Computed values

| crystal | symmetry | theory | computed VBM–CBM gap [eV] |
|---|---|---|---|
| CaAuP | No. 194 | HSE06 | 0.00 |